Relaxed structures from a DFT study of Al(acac) adsorbed on Al-terminated NiAl(100)

They can include metastable forms and reference structures, such as a clean host or a free molecule. Learned potentials proposed many of the starting structures, and made any amorphous part.

A slab (Al49C5H7Ni36O2), relaxed in rev-vdW-DF2 with the first 48 atoms held:
99
Lattice="10.3862 0 0 -3.9947 9.5872 0 0 0 25" pbc="T T F"
Al 1.997 0.4 6
Al 5.992 1.198 6
Al -0.399 1.997 6
Al 3.595 2.796 6
Al 7.59 3.595 6
Al 1.198 4.394 6
Al 5.193 5.193 6
Al -1.198 5.992 6
Al 2.796 6.791 6
Al 6.791 7.59 6
Al 0.399 8.389 6
Al 4.394 9.188 6
Ni 0 0 7.44
Ni 3.995 0.799 7.44
Ni 7.989 1.598 7.44
Ni 1.598 2.397 7.44
Ni 5.593 3.196 7.44
Ni -0.799 3.995 7.44
Ni 3.196 4.794 7.44
Ni 7.19 5.593 7.44
Ni 0.799 6.392 7.44
Ni 4.794 7.19 7.44
Ni -1.598 7.989 7.44
Ni 2.397 8.788 7.44
Al 1.997 0.4 8.881
Al 5.992 1.198 8.881
Al -0.399 1.997 8.881
Al 3.595 2.796 8.881
Al 7.59 3.595 8.881
Al 1.198 4.394 8.881
Al 5.193 5.193 8.881
Al -1.198 5.992 8.881
Al 2.796 6.791 8.881
Al 6.791 7.59 8.881
Al 0.399 8.389 8.881
Al 4.394 9.188 8.881
Ni 0 0 10.321
Ni 3.995 0.799 10.321
Ni 7.989 1.598 10.321
Ni 1.598 2.397 10.321
Ni 5.593 3.196 10.321
Ni -0.799 3.995 10.321
Ni 3.196 4.794 10.321
Ni 7.19 5.593 10.321
Ni 0.799 6.392 10.321
Ni 4.794 7.19 10.321
Ni -1.598 7.989 10.321
Ni 2.397 8.788 10.321
Al -0.399 1.997 11.734
Al 1.191 4.389 11.74
Al 2.803 6.807 11.746
Al 4.388 9.183 11.735
Al 2.024 0.377 11.764
Al 5.958 1.212 11.781
Al 3.597 2.791 11.781
Al 7.555 3.609 11.773
Al 5.209 5.195 11.765
Al -1.193 5.987 11.782
Al 6.815 7.569 11.763
Al 0.401 8.408 11.795
Ni 7.97 1.608 13.14
Ni 6.391 9.568 13.113
Ni 1.596 2.345 13.223
Ni -0.846 3.959 13.231
Ni 3.195 4.815 13.187
Ni 2.408 8.824 13.239
Ni 3.973 0.852 13.345
Ni 7.214 5.59 13.284
Ni 0.828 6.394 13.269
Ni 4.836 7.227 13.273
Ni -1.54 7.938 13.287
Ni 5.53 3.194 13.364
Al 1.161 4.305 14.492
Al 2.853 6.848 14.544
Al 1.941 0.355 14.597
Al 6.023 1.193 14.647
Al -0.423 1.93 14.555
Al 7.584 3.553 14.629
Al 5.188 5.229 14.576
Al 6.822 7.627 14.613
Al 4.432 9.256 14.56
Al 3.506 2.86 14.728
Al -1.195 5.942 14.7
Al 0.418 8.429 14.688
O 1.486 4.362 16.311
O 2.739 6.681 16.424
Al 0.872 6.171 16.505
C 2.778 3.667 16.601
C 3.787 5.976 17.035
C 3.79 4.614 17.092
H 5.102 7.679 17.136
H 1.733 1.872 17.225
C 2.472 2.582 17.627
H 4.626 4.16 17.634
C 4.728 6.864 17.779
H 3.385 2.018 17.875
H 5.585 6.3 18.171
H 2.061 3.016 18.556
H 4.195 7.339 18.622

A slab (Al49C5H7Ni36O2), relaxed in rev-vdW-DF2 with the first 48 atoms held:
99
Lattice="10.3862 0 0 -3.9947 9.5872 0 0 0 25" pbc="T T F"
Al 1.997 0.4 6
Al 5.992 1.198 6
Al -0.399 1.997 6
Al 3.595 2.796 6
Al 7.59 3.595 6
Al 1.198 4.394 6
Al 5.193 5.193 6
Al -1.198 5.992 6
Al 2.796 6.791 6
Al 6.791 7.59 6
Al 0.399 8.389 6
Al 4.394 9.188 6
Ni 0 0 7.44
Ni 3.995 0.799 7.44
Ni 7.989 1.598 7.44
Ni 1.598 2.397 7.44
Ni 5.593 3.196 7.44
Ni -0.799 3.995 7.44
Ni 3.196 4.794 7.44
Ni 7.19 5.593 7.44
Ni 0.799 6.392 7.44
Ni 4.794 7.19 7.44
Ni -1.598 7.989 7.44
Ni 2.397 8.788 7.44
Al 1.997 0.4 8.881
Al 5.992 1.198 8.881
Al -0.399 1.997 8.881
Al 3.595 2.796 8.881
Al 7.59 3.595 8.881
Al 1.198 4.394 8.881
Al 5.193 5.193 8.881
Al -1.198 5.992 8.881
Al 2.796 6.791 8.881
Al 6.791 7.59 8.881
Al 0.399 8.389 8.881
Al 4.394 9.188 8.881
Ni 0 0 10.321
Ni 3.995 0.799 10.321
Ni 7.989 1.598 10.321
Ni 1.598 2.397 10.321
Ni 5.593 3.196 10.321
Ni -0.799 3.995 10.321
Ni 3.196 4.794 10.321
Ni 7.19 5.593 10.321
Ni 0.799 6.392 10.321
Ni 4.794 7.19 10.321
Ni -1.598 7.989 10.321
Ni 2.397 8.788 10.321
Al -0.4 1.998 11.733
Al 1.205 4.399 11.734
Al 2.789 6.775 11.746
Al 4.401 9.193 11.74
Al 2.032 0.386 11.772
Al 5.99 1.204 11.781
Al 3.629 2.782 11.781
Al 7.563 3.618 11.764
Al 5.192 5.174 11.795
Al -1.223 6.013 11.763
Al 6.785 7.595 11.783
Al 0.383 8.387 11.765
Ni 1.617 2.387 13.139
Ni -0.798 4.015 13.113
Ni 0.048 0.037 13.231
Ni 7.992 1.649 13.223
Ni 3.184 4.756 13.238
Ni 2.398 8.767 13.185
Ni 5.613 3.145 13.345
Ni 7.131 5.644 13.288
Ni 0.756 6.355 13.273
Ni 4.764 7.189 13.268
Ni -1.622 7.993 13.284
Ni 4.058 0.8 13.362
Al 2.739 6.732 14.542
Al 4.431 9.277 14.492
Al 2.004 0.443 14.63
Al -0.376 2.065 14.555
Al 3.563 2.8 14.647
Al 7.646 3.64 14.597
Al 1.16 4.326 14.56
Al -1.23 5.956 14.613
Al 0.405 8.353 14.576
Al 6.081 1.137 14.725
Al 5.173 5.154 14.691
Al 6.786 7.641 14.701
O 4.101 9.219 16.31
O 2.845 6.902 16.423
Al 4.714 7.41 16.504
C 6.804 0.329 16.599
C 1.797 7.608 17.029
H 0.485 5.902 17.134
C 1.794 8.971 17.085
H 7.851 2.122 17.222
C 7.109 1.414 17.623
H 0.956 9.425 17.624
C 0.854 6.723 17.774
H 6.198 1.982 17.868
H -0.006 7.286 18.159
H 7.517 0.981 18.554
H 1.385 6.254 18.62

A slab (Al49C5H7Ni36O2), relaxed in rev-vdW-DF2 with the first 48 atoms held:
99
Lattice="10.3862 0 0 -3.9947 9.5872 0 0 0 25" pbc="T T F"
Al 1.997 0.4 6
Al 5.992 1.198 6
Al -0.399 1.997 6
Al 3.595 2.796 6
Al 7.59 3.595 6
Al 1.198 4.394 6
Al 5.193 5.193 6
Al -1.198 5.992 6
Al 2.796 6.791 6
Al 6.791 7.59 6
Al 0.399 8.389 6
Al 4.394 9.188 6
Ni 0 0 7.44
Ni 3.995 0.799 7.44
Ni 7.989 1.598 7.44
Ni 1.598 2.397 7.44
Ni 5.593 3.196 7.44
Ni -0.799 3.995 7.44
Ni 3.196 4.794 7.44
Ni 7.19 5.593 7.44
Ni 0.799 6.392 7.44
Ni 4.794 7.19 7.44
Ni -1.598 7.989 7.44
Ni 2.397 8.788 7.44
Al 1.997 0.4 8.881
Al 5.992 1.198 8.881
Al -0.399 1.997 8.881
Al 3.595 2.796 8.881
Al 7.59 3.595 8.881
Al 1.198 4.394 8.881
Al 5.193 5.193 8.881
Al -1.198 5.992 8.881
Al 2.796 6.791 8.881
Al 6.791 7.59 8.881
Al 0.399 8.389 8.881
Al 4.394 9.188 8.881
Ni 0 0 10.321
Ni 3.995 0.799 10.321
Ni 7.989 1.598 10.321
Ni 1.598 2.397 10.321
Ni 5.593 3.196 10.321
Ni -0.799 3.995 10.321
Ni 3.196 4.794 10.321
Ni 7.19 5.593 10.321
Ni 0.799 6.392 10.321
Ni 4.794 7.19 10.321
Ni -1.598 7.989 10.321
Ni 2.397 8.788 10.321
Al 6.003 1.209 11.741
Al 2.783 6.781 11.732
Al 4.414 9.204 11.749
Al 1.988 0.387 11.799
Al -0.382 1.99 11.772
Al 3.567 2.794 11.769
Al 7.594 3.604 11.758
Al 1.199 4.386 11.78
Al 5.198 5.199 11.762
Al -1.202 5.995 11.782
Al 6.817 7.609 11.791
Al 0.375 8.367 11.759
Ni 4.793 7.212 13.137
Ni 2.401 8.808 13.139
Ni 4.024 0.785 13.16
Ni 5.557 3.196 13.184
Ni -0.777 3.98 13.238
Ni 3.188 4.79 13.249
Ni -0.009 0.032 13.325
Ni 8.014 1.591 13.252
Ni 7.215 5.635 13.302
Ni 0.77 6.362 13.277
Ni 1.569 2.416 13.372
Ni -1.598 7.91 13.398
Al 7.46 3.58 14.527
Al 2.827 6.843 14.494
Al 2.059 0.39 14.608
Al 5.989 1.176 14.593
Al 3.644 2.764 14.623
Al 5.155 5.225 14.594
Al 0.446 8.413 14.561
Al 4.35 9.16 14.602
Al -0.426 2.009 14.672
Al 1.289 4.443 14.712
Al -1.15 5.891 14.748
Al 6.721 7.599 14.668
O -0.618 2.334 16.527
O -0.706 5.189 16.534
C 0.772 4.88 16.701
Al 8.534 3.767 16.819
H 1.177 7.022 16.836
C 1.378 6.091 17.389
C 0.427 2.471 17.451
H 2.471 5.979 17.479
H 0.925 0.399 17.611
C 1.018 3.678 17.55
C 0.692 1.256 18.267
H 1.818 3.774 18.291
H 0.956 6.211 18.403
H -0.198 0.975 18.854
H 1.536 1.419 18.95

A slab (Al49C5H7Ni36O2), relaxed in rev-vdW-DF2 with the first 48 atoms held:
99
Lattice="10.3862 0 0 -3.9947 9.5872 0 0 0 25" pbc="T T F"
Al 1.997 0.4 6
Al 5.992 1.198 6
Al -0.399 1.997 6
Al 3.595 2.796 6
Al 7.59 3.595 6
Al 1.198 4.394 6
Al 5.193 5.193 6
Al -1.198 5.992 6
Al 2.796 6.791 6
Al 6.791 7.59 6
Al 0.399 8.389 6
Al 4.394 9.188 6
Ni 0 0 7.44
Ni 3.995 0.799 7.44
Ni 7.989 1.598 7.44
Ni 1.598 2.397 7.44
Ni 5.593 3.196 7.44
Ni -0.799 3.995 7.44
Ni 3.196 4.794 7.44
Ni 7.19 5.593 7.44
Ni 0.799 6.392 7.44
Ni 4.794 7.19 7.44
Ni -1.598 7.989 7.44
Ni 2.397 8.788 7.44
Al 1.997 0.4 8.881
Al 5.992 1.198 8.881
Al -0.399 1.997 8.881
Al 3.595 2.796 8.881
Al 7.59 3.595 8.881
Al 1.198 4.394 8.881
Al 5.193 5.193 8.881
Al -1.198 5.992 8.881
Al 2.796 6.791 8.881
Al 6.791 7.59 8.881
Al 0.399 8.389 8.881
Al 4.394 9.188 8.881
Ni 0 0 10.321
Ni 3.995 0.799 10.321
Ni 7.989 1.598 10.321
Ni 1.598 2.397 10.321
Ni 5.593 3.196 10.321
Ni -0.799 3.995 10.321
Ni 3.196 4.794 10.321
Ni 7.19 5.593 10.321
Ni 0.799 6.392 10.321
Ni 4.794 7.19 10.321
Ni -1.598 7.989 10.321
Ni 2.397 8.788 10.321
Al 2.003 0.401 11.739
Al 3.596 2.786 11.719
Al 6.782 7.58 11.729
Al 5.99 1.177 11.802
Al -0.438 2.002 11.757
Al 7.609 3.595 11.776
Al 1.196 4.41 11.766
Al 5.221 5.201 11.762
Al -1.172 5.984 11.779
Al 2.784 6.827 11.789
Al 0.422 8.373 11.79
Al 4.361 9.185 11.769
Ni 3.224 4.82 13.1
Ni 6.371 9.582 13.146
Ni 4.008 0.777 13.249
Ni 1.54 2.397 13.172
Ni 5.588 3.202 13.228
Ni 4.769 7.181 13.245
Ni -1.609 7.99 13.154
Ni 7.93 1.58 13.28
Ni -0.736 4.003 13.278
Ni 7.232 5.601 13.254
Ni 0.876 6.371 13.354
Ni 2.366 8.771 13.433
Al 3.511 2.798 14.425
Al 1.956 0.39 14.549
Al 6.803 7.621 14.502
Al -0.404 1.958 14.598
Al 7.633 3.603 14.589
Al -1.184 6.01 14.618
Al 4.426 9.189 14.585
Al 1.251 4.356 14.706
Al 5.246 5.214 14.655
Al 0.315 8.373 14.651
Al 5.954 1.229 14.798
Al 2.858 6.704 14.813
O 3.333 3.082 16.214
C 2.408 4.276 16.461
C 3.225 5.593 16.584
Al 5.085 2.837 16.745
C 4.766 5.444 16.667
H 4.996 7.627 16.839
C 5.363 6.695 17.3
H 6.467 6.683 17.257
O 5.257 4.362 17.54
H 2.852 6.131 17.48
H 1.109 2.988 17.636
C 1.654 3.941 17.734
H 0.921 4.732 17.953
H 5.078 6.717 18.368
H 2.345 3.87 18.593
